Simulation summary

| crystal | case | method | Wiberg bond index between Zr and the carboxyl O of the ligand | smallest WBI between Zr and coordinated OH⁻ | highest WBI among the Zr–OH bonds | min. Zr–O(aqua) Wiberg bond order (WBO) | largest Wiberg index between zirconium and any aqua ligand |
|---|---|---|---|---|---|---|---|
| [Zr(C2F3O2)(OH)3(H2O)2]⁰(aq) | distorted octahedral, singlet, ligand bound by 1 carboxyl O; ligand, in any protonation state: trifluoroacetate | ωB97M-V/SMD//B3LYP-D4 with no outer waters | 0.38 | 0.88 | 0.89 | 0.28 | 0.32 |